Calculated properties

We ran GGA-PBEsol on the band of the Si-O stretch of OH bonded to Si (2 modes per cell) at the reacting site after the step O-HfCl3* + NH3 → O-HfCl2(NH2)* + HCl (earlier: HfCl4 binds at O-H and loses Cl as HCl) on α-cristobalite SiO2(101) with a single-silanol density of 4.9 nm⁻² (A_cell = 1.6 nm²) (remark: not checked against measurements; another conformer than in r2SCAN+rVV10; the product may have lower forms; rough, from few k-points) and found that its IIR per cell (in-plane, x + y) is 230 km/mol.
When randomly distributed S_Si substitutional defects in NiSi [Pnma, No. 62] (Si-site fraction 6%, overall site fraction 3.1/100) is calculated with r2SCAN on PBEsol geometries, the electronic density of states at the Fermi energy, N(EF) is 0.30 states/(eV atom).
When an O atom (bonded to 2 Si at 1.64 Å with an angle of 138°; 2.5 Å from the defect's centre; 0.1 Å into the Si0.75Ge0.25 from the Si0.75Ge0.25/SiO2 interface at the channel's lower face) at interstitial H (charge 0; spin moment 1 μB; 1.4 Å into the amorphous SiO2 from the Si0.75Ge0.25/SiO2 interface at the channel's lower face) in a stack of HfO2/SiO2 on Si0.75Ge0.25(001) pseudomorphically strained to Si is calculated with HSE06 ΔSCF (remark: atoms' shifts narrowly missed their lab check; one small model of the interface; the alloy is an ordered stand-in; the mean of any spin-split line; includes this model's interface dipole), the shift in the oxygen 1s binding energy from its average in the interior of the amorphous SiO2 on the channel's upper face in the structure without the defect is -1.14 eV.
When a Si atom (in F3Si; bonded to 3 F, and to Ge of the surface) of reacted SiF4 (split into F3Si (on Ge) and F (on Si)) on bare Si0.5Ge0.5(100), with buckled dimers (p(2×2)) (coverage 0.82 per nm²) is calculated with PBEsol ΔSCF on r2SCAN+rVV10 geometries (remark: not checked against measurements; one random arrangement of the alloy; other products may be lower), the shift in Si 2p3/2 core ionisation energy relative to silicon attached to 4 F in SiF4 gas is -4.02 eV.
When gaseous Co(CO)2(NO)(SMe2) (name: dicarbonyl(dimethyl sulfide)(nitrosyl)cobalt) is calculated with binary-encounter-Bethe (BEB) theory on Hartree-Fock orbitals with an ωB97M-V threshold (remark: not checked against measurements; its ionization threshold is unsure; Hartree-Fock's electronic state differs from DFT's, so it's rougher; spin-contaminated), the kiz (Maxwellian, Te = 2 eV) is 5.5e-16 m³/s, the kiz (Maxwellian, Te = 3 eV) is 3.4e-15 m³/s, the kiz (Maxwellian, Te = 5 eV) is 2e-14 m³/s and the kiz (Maxwellian, Te = 10 eV) is 1.1e-13 m³/s.
We ran r2SCAN+rVV10 on B2H6 on clean Ti(0001) (coverage 0.84 per nm², reacted: split into BH2 (on Ti), BH3 (on Ti) and H (on Ti), 3 B-H bonds opened) (remark: the slab's magnetism is unchecked; the slab's magnetism is probably much exaggerated) and found that its d_min(B_ads-Ti_surf) is 2.21 angstrom and its d_min(H_ads-Ti_surf) is 1.90 angstrom.
We ran HSE06 ΔSCF on r2SCAN geometries on an O atom (neighbours Ga at 1.83 Å (which has 4 O), Ga at 1.97 Å (5 O), In at 2.07 Å (4 O); 2.43 Å from the defect) at an O vacancy holding one H (charge +1; as H on metal; the missing O was bonded to 1 In and 2 Ga; nearest metals Ga at 1.7 Å, In at 2.2 Å, Ga at 2.8 Å, Ga at 3.0 Å and Ga at 3.3 Å) in amorphous In-Ga-O with In:Ga = 1:5 (remark: not checked against measurements; a learned potential made the glass; includes a lasting rearrangement of the glass; without the cell's charged background, about 0.2 eV higher per unit of positive charge) and found that its ΔEB(O 1s) with respect to the pristine-film O average is 0.47 eV.
We ran r2SCAN+rVV10 on the reaction O-H* + Cu(dmap)2 → O-Cu(dmap)* + Hdmap (first ligand exchange; dmap = 1-dimethylamino-2-propoxo) on monoclinic HfO2(-111) with hydroxyl coverages of 2.3 OH/nm² (terminal) and 2.3 OH/nm² (bridging) (lateral cell area of 1.31 nm²) and found that its R(H-O) in the transition-state geometry, new bond is 1.20 angstrom, its R(Cu-O) in the transition-state geometry, new bond is 2.13 angstrom, its TS bond length of the O–H bond that is cleaved is 1.25 angstrom, its TS bond length of the Cu–O bond that is cleaved is 1.95 angstrom, its TS bond length of the Cu–N bond that is cleaved is 2.15 angstrom and its lower bound on the magnitude of the imaginary frequency at the transition state is 880 cm⁻¹.